slab model of the orthorhombic Pca21 HfO2 (110) surface (free-standing, 8 cation layers), polar axis c, 1×2 cell, bare; r2SCAN+rVV10 (remark: not checked against measurements); σ_surf along the 5.04 Å cell vector (tension-positive convention): -2.68 N/m; in-plane surface stress normal to the 5.04 Å lattice vector (positive = tensile): 0.82 N/m; magnitude of the surface shear stress along the 5.04 Å cell edge: 0.00 N/m
slab model of the orthorhombic Pca21 Hf0.5Zr0.5O2 (100) surface (free-standing, 6 cation layers), polar axis c, Hf and Zr in alternate planes, with 1 × (O replaced by NH) on each face per 26 Å² cell; r2SCAN+rVV10 (remark: not checked against measurements); σ_surf along the 5.04 Å cell vector (tension-positive convention): 0.06 N/m; in-plane surface stress normal to the 5.04 Å lattice vector (positive = tensile): 0.20 N/m; magnitude of the surface shear stress along the 5.04 Å cell edge: 5.39 N/m